DFT results

1. FeHf₂NbO₈ (No. 35): TPSS magnetic moment 0.25 μB per atom
2. SbMnO₃ (No. 194): PBEsol magnetic moment 0.80 μB per atom
3. RbCuAlN₂ (No. 115): LDA magnetic moment 0.04 μB per atom
4. NaLiFeF₅ (No. 2): PBE+U magnetic moment 0.00 μB per atom
5. Sr2MoCrO6 (P4/mmm): LDA (remark: not the ground state) magnetic moment 0.19 μB per atom
6. MnCoGe (No. 194), -1% biaxial strain in the (0001) plane: PBEsol magnetic moment 0.93 μB per atom; vs observed: unstrained MnCoGe (Ni2In type, P63/mmc): saturation moment per atom = 0.92 μB (approximate)
7. CrI₂ (No. 4), +4.5% biaxial strain in the (010) plane, other dimensions held: vdW-DF-C09 magnetic moment 0.00 μB per atom
8. Fe3Co (R-3m): r2SCAN magnetic moment 2.38 μB per atom; vs observed: Fe3Co (phase not stated): saturation moment per atom = 2.5 μB (approximate peak value of Fe-Co alloys near this composition)